r2SCAN meta-GGA gives PbOHI (Pnma) a calculated Eg of 3.24 eV.
r2SCAN+rVV10 predicts that CuNbTe2 (P63mc) has a calculated Eg of 0.00 eV.
HSE06 hybrid DFT predicts that Ag3PSe4 (Pmn21) has a calculated Eg of 1.41 eV.
r2SCAN+rVV10 gives TlAgHgTeSe (Pnma) a calculated Eg of 0.67 eV.
r2SCAN+U predicts that V2FeAg2KO8 (P-3) has a calculated Eg of 2.10 eV.
HSE06+D3 predicts that TlO (R-3m) has a calculated Eg of 0.54 eV.
HSE06 hybrid DFT predicts that AuCuS (Cmcm) has a calculated Eg of 0.61 eV.
r2SCANh gives MgSr2H6 (P-3m1) a calculated Eg of 3.90 eV.
DFT (PBE) gives BaSiH6 (C2/c) a calculated Eg of 2.55 eV.
HSE06 hybrid DFT predicts that Cs4Al3F13 (P4/mmm) has a calculated Eg of 8.11 eV.
r2SCAN meta-GGA gives Mn4Hf2Si3 (Amm2) a calculated Eg of 0.00 eV.
r2SCAN+U+rVV10 predicts that NaMn2O4H (P-1) has a calculated Eg of 2.05 eV.
DD-RSH-CAM gives MgKP (P4/nmm) a calculated Eg of 2.93 eV.
HSE06 hybrid DFT gives LiYS2 (Cm) a calculated Eg of 0.96 eV.
HSEsol gives Ba2AgIO6 (R-3) a calculated Eg of 2.29 eV.
r2SCAN+rVV10 predicts that KAgFe2Te4 (P2) has a calculated Eg of 0.65 eV.
Experimentally, GaS (P63/mmc) has a band gap of 2.5 eV. HSE06 hybrid DFT predicts that β-GaS has a calculated Eg of 2.56 eV.
HSE06 hybrid DFT gives CdRbGeAs2 (P-1) a calculated Eg of 1.32 eV.
r2SCAN meta-GGA gives AlCaGe (P-6m2) a calculated Eg of 0.00 eV.
r2SCAN+U gives Mg2PO4F (I4_1/amd) a calculated Eg of 6.25 eV.
HSE06 hybrid DFT predicts that Tc2MnO8 (C2/c) has a calculated Eg of 2.72 eV.
r2SCAN meta-GGA predicts that CuMn2KP2 (P4/nmm) has a calculated Eg of 0.25 eV.
r2SCAN meta-GGA predicts that In7Sc (Fm-3m) has a calculated Eg of 0.00 eV.
HSE06 hybrid DFT gives CsMg4Bi3 (P4/mmm) a calculated Eg of 1.09 eV.
HSE06 hybrid DFT gives CsSn2BS6 (P1) a calculated Eg of 3.04 eV.
r2SCAN meta-GGA predicts that Mg2NBr (P4/nmm) has a calculated Eg of 1.32 eV.
PBE0 predicts that LiAlS2O8 (P-4) has a calculated Eg of 8.50 eV.
r2SCANh gives fergusonite NbLuO4 (C2/c) a calculated Eg of 5.03 eV.
HSE06 hybrid DFT predicts that Au3Lu3Sb4 (I-43d) has a calculated Eg of 0.98 eV.
HSE06 hybrid DFT gives NaAlSiC2 (P3m1) a calculated Eg of 2.51 eV.
HSE06 hybrid DFT gives AuI (P42/ncm) a calculated Eg of 2.37 eV.
r2SCAN meta-GGA gives PtOsTb6 (I222) (remark: 4f levels left out) a calculated Eg of 0.00 eV.